ωB97X-D3(BJ) run on gaseous LuCl⁻, doublet, anion of: lutetium monochloride (remark: more diffuse functions might bind the anion more) finished: Lu–Cl interatomic distance = 2.432 Å